| Formula | Space group | System | Theory | Remark | Result |
|---|---|---|---|---|---|
| N on O's site near the interface of amorphous Al2O3 on bixbyite In2O3(001) | - | 0.1 Å into the bixbyite In2O3 from interface 1 | HSE06 | one site in one model; this method missed its lab check | E(0/-1) − E$_{V}$ in bixbyite In$_{2}$O$_{3}$ 2.07 eV |
| Σ11 (332)[1-10] symmetric tilt grain boundary in rock-salt TiN | - | - | PBEsol | not checked against measurements | separation work 3.74 J/m2 |
| reaction Ir(CH2CHCHCH2)Cp(g) + 7/2 H2(g) → Ir(s) + 9/2 C2H4(g) | - | - | rev-vdW-DF2 | this method missed its lab check, putting depositions too far uphill | ΔE$_{el}$ for the reaction -0.81 eV; Gibbs free energy change at 200 °C for gaseous reactants and products each at 1 bar -1.05 eV; Gibbs free energy change at 300 °C for gaseous reactants and products each at 1 bar -1.19 eV; Gibbs free energy change at 400 °C for gaseous reactants and products each at 1 bar -1.32 eV |
| amorphous TeO$_{2}$ with one added Cu atom | - | q = 0, ensemble mean over amorphous models, lowest-energy site in each | r²SCAN+rVV10 on r²SCAN geometries | not checked against measurements; a learned potential made the glass | formation energy in the Cu-rich limit (bulk Cu reference) 0.83 eV; E$_{sol}$ vs. isolated Cu atom -3.30 eV |
| bare CoSi2(111), ending in a Si-Co-Si trilayer | - | reaction BuSH → C4H8* + HS* + H* (in which further bonds part too; BuSH = butanethiol), 1.10 nm² cell | optB88-vdW//r²SCAN+rVV10 | not checked against measurements; other bonds change too | final-state energy with products adsorbed, relative to reactants at infinite separation -1.23 eV |
| the gas-phase reaction Mo(C4H6)(CO)4 → Mo(CO)4 + butadiene | - | C4H6: butadiene | ωB97M-V//PBE0-D3(BJ) | not checked against measurements | BDE_298 210.8 kJ/mol; Gibbs free energy of reaction at 298 K and 1 bar 154 kJ/mol; Gibbs free energy of reaction at 500 K and 1 bar 115 kJ/mol; Gibbs free energy of reaction at 700 K and 1 bar 76 kJ/mol |
| nickel monosilicide (NiSi) | Pnma, #62 | MnP prototype, b < a < c setting, pure shear stress on (101) along [010], other strains free to relax | r²SCAN | - | minimum optical phonon frequency at Γ (10.5% shear strain, imaginary shown as negative) 4.30 THz |
| gas-phase reaction Al(MeCp)Cl2 → AlHCl2 + cyclo[C(CH2)CHCHCHCH] | - | - | r²SCAN-D4//PBE0-D3(BJ) | the same calculation in ωB97M-V missed its lab check on main-group barriers; the saddle lies below the separated products; a bond opens before this saddle, over an unknown barrier | ΔH‡ at 298 K for one step 193.2 kJ/mol |
| hydroxylated monoclinic ZrO2(-111), with 4.5 bridging OH per nm², after adsorbing 1.5 HF per nm² | - | removal of one surface atom as H2O(g), 1.33 nm² cell | r²SCAN+rVV10 | not checked against measurements; a rebuilt layer, which a real surface needn't reach; an upper bound | removal energy at the easiest site found, with any ligands taken from the surface 1.23 eV |
| an isolated pair of neutral Ne and Pd atoms | - | lowest electronic state found, spin-unrestricted | scalar-relativistic r²SCAN | - | expectation value of the S² operator with the atoms 0.5 Å apart 0.00; expectation value of the S² operator with the atoms 0.6 Å apart 0.24; expectation value of the S² operator with the atoms 0.7 Å apart 0.00; expectation value of the S² operator with the atoms 0.8 Å apart 0.00; expectation value of the S² operator with the atoms 0.9 Å apart 0.00; expectation value of the S² operator with the atoms 1 Å apart 0.00 |
| Ru | P63/mmc | under a constant hydrostatic tension of 2 GPa, in tension along [2-1-10], other stresses relaxed, stress and strain counted from the hydrostatic state | r²SCAN | - | length of the most stretched Ru–Ru bond at 0% tensile strain 2.710 angstrom; length of the most stretched Ru–Ru bond at 1% tensile strain 2.737 angstrom; length of the most stretched Ru–Ru bond at 2.5% tensile strain 2.778 angstrom; length of the most stretched Ru–Ru bond at 5% tensile strain 2.845 angstrom; length of the most stretched Ru–Ru bond at 7.5% tensile strain 2.913 angstrom; length of the most stretched Ru–Ru bond at 10% tensile strain 2.981 angstrom |
| α-quartz silica | - | C atom occupying an O lattice site adjacent to interstitial H, charge +1, atom: Si with 3 O at 1.59 to 1.61 Å and 1 C at 1.87 Å, 1.9 Å from the defect | r²SCAN ΔSCF | such values missed their lab check; the frozen core may make Si's shifts 10 to 20% too large; less sure, as charge may have moved towards the hole | Si 2p core-level shift (CLS) referenced to the ideal bulk crystal 0.74 eV; final-state contribution to the Si 2p core-level shift relative to the perfect crystal -0.34 eV |
| reaction Rh(acac)(cod)* → Rh(cyclo[CH2CH2CHCHCH2CHCHCH])(acac)* + H* on Rh(111) precovered with 5.7 NH per nm² | - | 1.57 nm² cell, acac: acetylacetonate, cod: 1,5-cyclooctadiene | harmonic transition-state theory on r²SCAN+rVV10//rev-vdW-DF2 | the same calculation in rev-vdW-DF2 missed its lab check on clean surfaces' barriers; the slab's lower magnetic state isn't used; may be too fast, as any rise to the separated fragments isn't counted | base-10 logarithm of the forward reaction rate constant in s⁻¹ at 200 °C 1.4; base-10 logarithm of the forward reaction rate constant in s⁻¹ at 300 °C 3.0; base-10 logarithm of the forward reaction rate constant in s⁻¹ at 400 °C 4.2; log10(s$_{r}$) at 300 °C, with s$_{r}$ the reactive sticking coefficient without blocking by the layer -2.3 |
| the reaction Al(N(CH3)2)Cl* → Al(N(CH3)2)* + Cl* on Al-terminated Al3Ta(110) | - | - | rev-vdW-DF2 | this method missed its lab check; the top lies below the separated reactants or products | activation energy from the adsorbed reactant 0.70 eV |
| wurtzite AlN | P63mc | interstitial Co | r²SCAN | - | cobalt Bader net charge at a total defect charge of +3 0.86 e; cobalt Bader net charge at a total defect charge of +1 0.31 e; cobalt Bader net charge at a total defect charge of 0 -0.39 e; cobalt Bader net charge at a total defect charge of -1 -0.98 e |
| dangling bond of Si3≡C• type near the SiO$_{2}$/4H-SiC(1$\bar{1}$00) interface | - | 0.4 Å on the 4H-SiC side of interface 1 | HSE06 | one site in one model; one charge is only metastable; this method failed its lab check | E(+1/0) − E$_{V}$ in terms of the 4H-SiC valence band edge -0.35 eV; E$_{C}$ − ε(+1/0) of 4H-SiC 3.49 eV; ε(+1/0) − E$_{VBM}$, a-SiO$_{2}$ 1.80 eV; separation between the amorphous SiO$_{2}$ conduction-band edge and the +1/0 trap level, E$_{C}$ − E$_{t}$ 5.67 eV |